DFT results

Formula & Symmetry & Case & Functional & Remark & Result \\
\hline
AlZnAu$_2$Mg & #156 & neutral Zn-on-Mg antisite defect (Zn$_\text{Mg}$), 30 atoms per supercell & WC & - & DOS within ~0.4 eV of E$_F$ 0.245 states/eV per atom \\
PdTa$_3$ & #223 & neutral Pd-site vacancy (V$_\text{Pd}$), 32 atoms per supercell & r²SCAN & - & DOS within ~0.4 eV of E$_F$ 0.909 states/eV per atom \\
Ag$_4$NbHf$_3$Ge$_8$ & #107 & - & HSE06 & - & DOS within ~0.4 eV of E$_F$ 0.250 states/eV per atom \\
CuLaBaO$_4$ & #107 & - & HISS & - & DOS within ~0.4 eV of E$_F$ 0.194 states/eV per atom \\
Cu3Au-type SnNi$_3$ & - & Ti incorporated on the Sn sublattice (Ti$_\text{Sn}$), 25% Ti-doped & MGGAC & - & DOS within ~0.4 eV of E$_F$ 0.698 states/eV per atom \\
NbZr$_3$O & #166 & F incorporated on the O sublattice (F$_\text{O}$), 1-in-7 replacement & PBEsol & - & DOS within ~0.4 eV of E$_F$ 0.905 states/eV per atom \\
Zr2Ti3RuN6 & C2/m & - & LDA & - & DOS within ~0.4 eV of E$_F$ 0.590 states/eV per atom \\
Hf4TiC5 & I4/m & Sc substituting for Ti, 1 in 4 & HSE06 & - & DOS within ~0.4 eV of E$_F$ 0.120 states/eV per atom \\
Sn5Ge4Si3 & Cm & neutral Si-on-Sn antisite (next to 1 Ge, 1 Si and 2 Sn), 36-atom cell & HSE06 & - & DOS within ~0.4 eV of E$_F$ 0.053 states/eV per atom \\
Au$_2$Nb & #191 & Cr incorporated on the Nb sublattice (Cr$_\text{Nb}$), 1-in-9 replacement & r²SCAN & - & DOS within ~0.4 eV of E$_F$ 0.399 states/eV per atom; near-E$_F$ spin polarization 13.10 %; M$_{tot}$ per cell 3.305 Bohr magnetons; maximum atom-resolved spin moment 3.811 Bohr magnetons \\
Pd$_2$RuMg$_3$Ge$_3$ & #189 & - & HISS & - & DOS within ~0.4 eV of E$_F$ 0.319 states/eV per atom \\
SnHf$_2$ & #140 & - & revTPSS & - & DOS within ~0.4 eV of E$_F$ 0.453 states/eV per atom \\
Lu$_5$Si$_3$ & #193 & As incorporated on the Si sublattice (As$_\text{Si}$), 16.7% As-doped & r2SCAN+SOC & - & DOS within ~0.4 eV of E$_F$ 0.482 states/eV per atom \\
Cs2KVCl6 & Fm-3m & Cr substituting for V, 1 in 4 & vdW-DF-C09 & doubtful: the average over energy may be far from the value at the Fermi level itself, and can even change the other way & DOS within ~0.4 eV of E$_F$ 0.313 states/eV per atom \\
IrCoZn6 & Pmm2 & - & rev-vdW-DF2 & - & DOS within ~0.4 eV of E$_F$ 0.433 states/eV per atom \\
ZnPt$_3$Ca$_2$ & #166 & neutral Ca-site vacancy (V$_\text{Ca}$), 24 atoms per supercell & r²SCAN & - & DOS within ~0.4 eV of E$_F$ 0.382 states/eV per atom \\
Cu$_3$Ni$_2$Mg & #191 & - & HSE06 & - & DOS within ~0.4 eV of E$_F$ 0.317 states/eV per atom \\
AlAg$_2$ & #189 & - & r2SCAN+rVV10 & - & DOS within ~0.4 eV of E$_F$ 0.250 states/eV per atom \\
Ni$_{14}$FeSi & #123 & neutral Si-on-Ni antisite defect (Si$_\text{Ni}$) (site 3 of 5), 32 atoms per supercell & r²SCAN & - & DOS within ~0.4 eV of E$_F$ 0.915 states/eV per atom; near-E$_F$ spin polarization -59.52 %; M$_{tot}$ per cell 21.11 Bohr magnetons; maximum atom-resolved spin moment 3.160 Bohr magnetons \\
Au$_2$Mg$_2$Ba & #139 & neutral Au-site vacancy (V$_\text{Au}$), 25 atoms per supercell & HSE12 & - & DOS within ~0.4 eV of E$_F$ 0.425 states/eV per atom \\
AlPdTi & #194 & - & N12 & - & DOS within ~0.4 eV of E$_F$ 0.759 states/eV per atom \\
Mo$_8$WTa$_3$ & #1 & neutral Ta-site vacancy (V$_\text{Ta}$) (site 2 of 3), 24 atoms per supercell & BEEF-vdW & - & DOS within ~0.4 eV of E$_F$ 0.692 states/eV per atom \\
Co3NiO8 & R-3m & - & LDA & - & DOS within ~0.4 eV of E$_F$ 0.749 states/eV per atom; near-E$_F$ spin polarization -36.60 %; maximum atom-resolved spin moment 0.580 Bohr magnetons \\
YGe$_2$ & #70 & - & r2SCAN+SOC & - & DOS within ~0.4 eV of E$_F$ 0.340 states/eV per atom \\